First-principles data

CuZnS<sub>2</sub>O<sub>8</sub> in P2<sub>1</sub>/c, at 600 K | r2SCAN meta-GGA | a-axis phonon thermal conductivity κ<sub>ph</sub> 1.5 W/mK | phonon thermal conductivity along b 1.8 W/mK | κ<sub>L</sub> along c 1.7 W/mK